Simulation summary

Calculations on Ta<sub>4</sub>ZnC<sub>2</sub>S in P-6m2 with SevenNet-0 (machine-learned potential) (remark: without LO-TO splitting) yield an ω<sub>max</sub>(Γ) of 511 cm⁻¹.
With DFT-PBEsol, we obtain for V6Mo in R-3 (-1.5% biaxial strain in the (0001) plane) (remark: without LO-TO splitting) an ω<sub>max</sub>(Γ) of 265 cm⁻¹.
Calculations on NiGaO3 in P63/mmc (-0.5% biaxial strain in the (11-20) plane) with DFT-r2SCAN (remark: without LO-TO splitting) yield an ω<sub>max</sub>(Γ) of 732 cm⁻¹.
With DFT-r2SCAN, we obtain for MgPtCuGa in F-43m (remark: without LO-TO splitting) an ω<sub>max</sub>(Γ) of 296 cm⁻¹.
Calculations on SrAg<sub>2</sub>Te<sub>2</sub> in P-3m1 with optB88-vdW (remark: without LO-TO splitting) yield an ω<sub>max</sub>(Γ) of 131 cm⁻¹.
With DFT-r2SCAN, we obtain for NaIn<sub>2</sub>GaI<sub>4</sub> in P2/m (-1.5% uniaxial strain along [001]) (remark: without LO-TO splitting) an ω<sub>max</sub>(Γ) of 124 cm⁻¹.
Calculations on RaSrF<sub>2</sub> in R-3m with DFT-HSE06 (remark: without LO-TO splitting) yield an ω<sub>max</sub>(Γ) of 274 cm⁻¹.
With PET-OMAD-S (machine-learned potential), we obtain for NbSi in Pnma (remark: without LO-TO splitting) an ω<sub>max</sub>(Γ) of 421 cm⁻¹.
Calculations on Y<sub>2</sub>Te<sub>3</sub> in Fddd with MACE-MPA-0 (machine-learned potential) (remark: without LO-TO splitting) yield an ω<sub>max</sub>(Γ) of 174 cm⁻¹.
With DFT-r2SCAN, we obtain for ordered In<sub>0.25</sub>Ga<sub>0.75</sub>N in R3m (remark: without LO-TO splitting) an ω<sub>max</sub>(Γ) of 729 cm⁻¹.
Calculations on LaLi<sub>4</sub>In in Cmmm with PET-OMAD-S (machine-learned potential) (remark: without LO-TO splitting) yield an ω<sub>max</sub>(Γ) of 405 cm⁻¹.
Calculations on delta′-NbN (-1.5% uniaxial strain along [1-100]) with HISS (remark: without LO-TO splitting) yield an ω<sub>max</sub>(Γ) of 730 cm⁻¹.